Computed values

With DFT (LDA), we obtain for tetragonal MoCo$_{3}$Si$_{2}$ (No. 123) (in the unit cell of MoRu$_{3}$Si$_{2}$) a density of states within about 0.2 eV of the Fermi level of 0.962 states/eV per atom, a spin polarisation near the Fermi level of 1.87 % and a largest spin moment on one atom of 0.535 μB.

With PBEsol+DMFT, we obtain for rhombohedral Mo$_{3}$CrN$_{4}$ (No. 166) a largest lasting moment of a d shell in the paramagnet of 2.658 μB and a largest instantaneous moment of a d shell of 2.918 μB.

Calculations on A15 Nb3Si (Pm-3n) (-2.25% biaxial strain in the (001) plane) with DFT (PBEsol) (remark: doubtful) yield an energy relative to the unstrained cell of 20.24 meV/atom.

With DFT (r2SCAN), we obtain for LaSeI (Pnma) a computed band gap of 3.11 eV.

With DFT (PBEsol), we obtain for hexagonal NbCo$_{2}$ (No. 194) a lattice constant a of 4.712 Å, a lattice constant c of 7.651 Å, a density of 9.518 g/cm³, a mean distance to the nearest neighbour of 2.475 Å, a shortest distance from Co to its first shell of neighbours of 2.332 Å and a longest distance from Co to its first shell of neighbours of 2.379 Å.

Calculations on monoclinic In$_{2}$Ga$_{4}$SeS$_{5}$ (No. 8) with CAM-B3LYP yield a computed smallest direct gap of 4.641 eV.

With PBEsol+D3(BJ), we obtain for Ga2SSe2 (Cc) a computed band gap of 1.51 eV.

With DFT (PBEsol), we obtain for tetragonal Ge$_{2}$Sn$_{2}$STe$_{3}$ (No. 123) a bulk modulus of 54 GPa.

With DFT (LDA), we obtain for hexagonal Hg$_{3}$PdGa$_{2}$Al$_{3}$ (No. 189) (in the unit cell of Mg$_{3}$PdGa$_{2}$Al$_{3}$) a density of states within about 0.2 eV of the Fermi level of 0.362 states/eV per atom.

With DFT (PBEsol), we obtain for tetragonal CdPbSeTe (No. 129) (at a pressure of 1 GPa) a refractive index at 193 nm of 1.266 and an extinction coefficient at 193 nm of 1.728.

Calculations on monoclinic Ag$_{4}$Fe$_{2}$Sn$_{2}$Se$_{7}$S (No. 6) (at a pressure of 2 GPa) with HSE12s yield a computed band gap of 1.29 eV.

Calculations on monoclinic C$_{3}$ClN (No. 11) (at a pressure of 1.5 GPa) with HSE06+BSE yield a binding energy of the lowest direct exciton of 2.301 eV.

Calculations on ZrTiSn2Se2 (P4mm) (at 3 GPa) with MACE-MPA-0 (machine-learned potential) yield a volume of 21.0 Å³/atom.

Calculations on monoclinic Ba$_{2}$InTe$_{4}$ (No. 11) (+2% isotropic strain within the (001) plane) with DFT (r2SCAN) yield a lattice constant a of 8.538 Å, a lattice constant b of 6.971 Å, a lattice constant c of 9.809 Å, a density of 5.367 g/cm³, a mean distance to the nearest neighbour of 3.009 Å and a shortest distance from Ba to its first shell of neighbours of 3.558 Å.

With DFT (r2SCAN), we obtain for monoclinic Ag$_{4}$SiGeS$_{6}$ (No. 8) (at a pressure of 4 GPa) a hole mass (harmonic mean over directions) of 0.901 m_e.

With hybrid DFT (HSE06), we obtain for rhombohedral ZnHfO$_{3}$ (No. 161) a computed band gap of 5.36 eV.

Calculations on HfCuSi (Pnma) with DFT (r2SCAN) yield a reflectance at 589 nm of 48.80 %, a refractive index at 589 nm of 3.588, an extinction coefficient at 589 nm of 2.643, a refractive index at 193 nm of 1.957 and an extinction coefficient at 193 nm of 2.364.

Calculations on CdI2-type hafnium(IV) selenide with optB88-vdW yield an electron effective mass of 0.47 m_e.

Calculations on hexagonal Mo$_{4}$HfSiN$_{2}$ (No. 187) with hybrid DFT (HSE06) yield a density of states within about 0.2 eV of the Fermi level of 0.604 states/eV per atom.

With AM05, we obtain for orthorhombic BaSrMg$_{2}$In$_{6}$ (No. 21) (biaxially strained by -4.5% in the (001) plane, cell otherwise fixed) a density of states within about 0.2 eV of the Fermi level of 0.305 states/eV per atom.

With DFT (r2SCAN), we obtain for orthorhombic VFe$_{2}$Sn$_{3}$ (No. 65) a formation energy of 0.05 eV/atom.

Calculations on hexagonal iron monosulfide (No. 187) (in the unit cell of TiS) with DFT (PBEsol) yield a density of states within about 0.2 eV of the Fermi level of 0.829 states/eV per atom, a mean Fermi velocity of 3.524 10⁵ m/s, a spin polarisation near the Fermi level of -15.46 %, a shear modulus (Hill average) of 40.66 GPa, a Young's modulus (Hill average) of 100.5 GPa and an elastic constant C11 of 133.7 GPa.

Calculations on β-chromium heminitride (No. 162) (-1.6% uniaxial strain parallel to [0001]) with DFT (r2SCAN) yield a density of states within about 0.2 eV of the Fermi level of 0.973 states/eV per atom, an energy relative to the unstrained cell of 1.558 meV/atom and a uniaxial stress, positive in tension of -3.830 GPa.

Calculations on rhombohedral COTe (No. 160) (+2% strain along [11-20], no Poisson relaxation) with optB88-vdW (remark: doubtful: the differences between the cells may be largely numerical noise or rounding; without LO-TO splitting) yield a highest zone-center phonon of 1864 cm-1.

Calculations on tetragonal AgNi (No. 123) with v2-sregTM yield a computed band gap of 0.00 eV.

With hybrid DFT (HSE06), we obtain for orthorhombic Pd$_{8}$In$_{2}$SnPbSb$_{4}$ (No. 65) a computed band gap of 0.00 eV.

With WC, we obtain for tetragonal FeIr$_{3}$Ga$_{2}$ (No. 123) (+2% isotropic strain within the (110) plane) a magnetic moment of 0.66 μB/atom.

With HISS, we obtain for CaPd3B (Pm-3m) a computed band gap of 0.00 eV.

With DFT (r2SCAN), we obtain for Ba4AgGaO6 (Cmcm) (at 20 GPa) a hole mass (harmonic mean over directions) of 1.263 m_e.

Calculations on rhombohedral Ni$_{3}$InSnS$_{2}$ (No. 166) (+1.5% isotropic strain within the (0001) plane) with PET-MAD-S 1.6 (machine-learned potential) yield a volume of 16.5 Å³/atom.

With DFT (PBEsol), we obtain for tetragonal Co$_{2}$PdGeSi$_{2}$ (No. 123) a volume of 12.1 Å³/atom.

Calculations on tetragonal Ir$_{5}$CoAl$_{4}$ (No. 123) (-0.5% isotropic strain within the (001) plane) with DFT (PBEsol) yield a magnetic moment of 0.28 μB/atom.